Calculated properties

crystal  symmetry  case  method  minimum Si–Te interatomic distance in charge state +4 [Å]  Si displacement from the ideal lattice site, charge state +4 [Å]  minimum Si–Cd interatomic distance in charge state +2 [Å]  Si displacement from the ideal lattice site, charge state +2 [Å]
ordered Mg0.75Cd0.25Te  P-43m, no. 215  silicon dopant on a tellurium site (Si_Te), an ordered alloy  r²SCAN+rVV10  2.69  2.39  2.47  2.33